Calculated properties

PBE predicts that Si3C2Ge (I-4m2) has an electronic DOS in a window of about ±0.2 eV centered on the Fermi energy of 0.186 states/eV per atom.
PBE gives the (110) surface of MnNiAlSi (F-43m) (6.0 Å film) (remark: doubtful) an electronic DOS in a window of about ±0.2 eV centered on the Fermi energy of 0.550 states/eV per atom, a spin polarisation of the electronic states near the Fermi level of -11.24 % and a maximum local spin moment of 3.123 Bohr magnetons.
LDA predicts that AlB2-type ScB2 (P6/mmm) has an electronic DOS in a window of about ±0.2 eV centered on the Fermi energy of 0.309 states/eV per atom and an average Fermi velocity of 6.006 10⁵ m/s.
PBEsol gives the (1 0 0) surface plane of MgAg3 (I4/mmm, no. 139) (6.1 Å film) an electronic DOS in a window of about ±0.2 eV centered on the Fermi energy of 0.324 states/eV per atom.
PBE gives the (1 1 0) surface plane of fluorite-type PtAl2 (6.3 Å film) (remark: doubtful) an electronic DOS in a window of about ±0.2 eV centered on the Fermi energy of 0.594 states/eV per atom.
LDA gives the (1 1 0) surface plane of ordered Hf0.5Zr0.5C (P4/mmm, no. 123) (9.2 Å film) an electronic DOS in a window of about ±0.2 eV centered on the Fermi energy of 0.186 states/eV per atom.
r2SCAN+D3(BJ) predicts that ScGa3C3 (P-6m2, no. 187) has an electronic DOS in a window of about ±0.2 eV centered on the Fermi energy of 0.544 states/eV per atom.
LDA gives the (1 1 0) surface plane of NbNiSi (F-43m, no. 216) (5.9 Å film) an electronic DOS in a window of about ±0.2 eV centered on the Fermi energy of 0.583 states/eV per atom.
PBEsol gives the (1 1 0) surface plane of CeAlSi (I4_1md, no. 109) (4.4 Å film) (remark: doubtful) an electronic DOS in a window of about ±0.2 eV centered on the Fermi energy of 2.348 states/eV per atom and a spin polarisation of the electronic states near the Fermi level of 78.16 %.
PBE gives the (0 0 1) surface plane of MnP-type IrSi (6.3 Å film) an electronic DOS in a window of about ±0.2 eV centered on the Fermi energy of 0.448 states/eV per atom.
r2SCAN gives the (0001) surface of rhombohedral Bi (R-3m) (11.6 Å film) an electronic DOS in a window of about ±0.2 eV centered on the Fermi energy of 0.107 states/eV per atom.
PBE predicts that the (11-20) surface plane of YAuGe (P6_3mc, no. 186) (6.7 Å film) has an electronic DOS in a window of about ±0.2 eV centered on the Fermi energy of 0.625 states/eV per atom.
vdW-DF gives the (1 0 0) surface plane of HfNiSi2 (Pmn2_1, no. 31) (7.7 Å film) an electronic DOS in a window of about ±0.2 eV centered on the Fermi energy of 0.374 states/eV per atom.
LDA (VWN) predicts that the (1 1 0) surface plane of ordered Hf0.5Zr0.5N (P4/mmm, no. 123) (4.6 Å film) has an electronic DOS in a window of about ±0.2 eV centered on the Fermi energy of 0.511 states/eV per atom.
PBE predicts that the (0 1 0) surface plane of TiVSi4 (Amm2, no. 38) (5.2 Å film) has an electronic DOS in a window of about ±0.2 eV centered on the Fermi energy of 0.747 states/eV per atom.
rev-vdW-DF2 gives a 2D slab of HfZrTiSe6 (R3, no. 146) (2 layers) (remark: doubtful) an electronic DOS in a window of about ±0.2 eV centered on the Fermi energy of 0.106 states/eV per atom.